Computed values

mBEEF predicts that I4 Mg1 V1 (R-3m) has a maximum atom-resolved spin moment of 2.720 μ_B. HLE17 gives an isolated sheet of chromium sulfide chloride (CrSCl) (Pmmn) (2-layer slab) a maximum atom-resolved spin moment of 3.317 μ_B.